{"compound": "amorphous In-Zn-O with In:Zn = 1:3", "system": "O atom (of a hydroxyl; neighbours Zn at 1.96 Å (which has 4 O), In at 2.08 Å (5 O); H at 0.976 Å; 0.98 Å from the defect) at interstitial H (charge -1; as a hydroxyl; nearest metals Zn at 2.4 Å, Zn at 2.4 Å, In at 2.5 Å, In at 2.6 Å and Zn at 3.4 Å)", "method": "r²SCAN", "remark": "not checked against measurements; a learned potential made the glass; it may ionize in a larger cell; metals trap two of the electrons, and in HSE06 such forms are almost never as stable as charge +1; without the cell's charged background, about 0.2 eV higher per unit of positive charge; with the core hole its sign may differ", "initial-state O 1s core-level binding energy shift relative to the O average in the defect-free film [eV]": 0.32, "initial-state O 1s core-level shift (CLS) from the same atom's binding energy in the pristine structure [eV]": 0.24}
{"compound": "low-density amorphous structure of InGaZnO4 at 5.53 grams per cubic centimetre", "system": "O atom (bonded to 1 In, 1 Ga and 2 Zn; 3.11 Å from the defect) at interstitial H (charge -1; as H on metal; nearest metals Zn at 1.6 Å, Zn at 1.7 Å, In at 2.3 Å, Ga at 3.3 Å and Zn at 3.5 Å)", "method": "r²SCAN", "remark": "not checked against measurements; a learned potential made the glass; usually not the lowest form at this charge; without the cell's charged background, about 0.2 eV higher per unit of positive charge; with the core hole its sign may differ", "initial-state O 1s core-level binding energy shift relative to the O average in the defect-free film [eV]": -0.13, "initial-state O 1s core-level shift (CLS) from the same atom's binding energy in the pristine structure [eV]": -0.14}